Simulation summary

DFT (r2SCAN) predicts that a N dopant on an O site in bixbyite indium oxide (space group Ia-3) (neutral charge state with 1 unpaired electron) has a 4th shortest N–In interatomic distance of 2.44 Å and a k_stretch(N–In) for the 4th nearest In of -0.1 eV/Å².